- bare W(110) against amorphous Si₃N₄ having 4.3 NH₂ and 4.3 NH sites per nm², initial uptake of Hf(NO3)4 after the inhibitor bis(dimethylamino)dimethylsilane (100 Pa; a layer with a one-molecule gap in each cell wherever it stays), gas-phase precursor at a pressure of 10 Pa: transition-state theory on rev-vdW-DF2//r²SCAN+rVV10 (no better than guessing on published processes) (remark: this method missed its lab check on sticking probabilities; first steps on ideal surfaces, not a film's selectivity; one patch of a glass that a learned potential made; the slab has a lower form; this approach missed its lab check on selectivity; uptake on Si3N4 may be too high; uptake on W(110) may be too high) log10 of the uptake rate on W(110) over that on Si3N4 (250 °C) 2.7, log10 of the uptake rate on W(110) over that on Si3N4 (350 °C) 3.4